CoNiP (space group P4/nmm) by DFT-r2SCAN → reflectivity (450 nm) 48 %, reflectivity (550 nm) 52 %, reflectivity (633 nm) 55 %, reflectivity (650 nm) 56 %
Y5TeSe5 (space group C2/m) by r2SCAN+rVV10 → wavelength at the reflectance minimum 580 nm, dip reflectance 7 %
SnV2Cl6 (space group C2/m) by r2SCAN+U+rVV10 → V/N 24.6 Å³ per atom
CsPaTe2Cl (space group P21/m) by r2SCAN+rVV10 → occupation n_5p per Cs atom 6.0, centre of gravity of the occupied Cs 5p states with respect to the top of the valence band -9.01 eV, occupation n_6d per Pa atom 2.4, occupation n_5f per Pa atom 1.8, centre of gravity of the occupied Pa 5f states with respect to the top of the valence band -0.78 eV, occupation n_5s per Te atom 1.7
BaCu2Ga2 (space group I4/mmm) by DFT-r2SCAN → unscreened Drude ħω_p 4.97 eV, lowest principal unscreened plasma frequency 4.06 eV, energy of the lowest plasmon mode 10.88 eV, localized surface plasmon resonance quality factor −ε1/ε2 at 633 nm 0.61, αs (opaque sample) 39 %, T_lum (film thickness 10 nm) 31 %
C14H13BrCl2N2O2PtS (space group P-1) by r2SCAN+rVV10 → electric field gradient Vzz at S -8.57 ×10²¹ V/m², asymmetry parameter η of the S EFG tensor 0.59, abs(CQ) for S 14.4 MHz, max. NQR freq. (S) 7.60 MHz, electric field gradient Vzz at Br 71.6 ×10²¹ V/m², asymmetry parameter η of the Br EFG tensor 0.13
CsSiH5 (space group Imma) by DFT-r2SCAN → heat of formation -0.14 eV atom⁻¹
C7H4FeN3O2S2 (space group P-1) by r2SCAN+rVV10 → heat of formation -0.03 eV atom⁻¹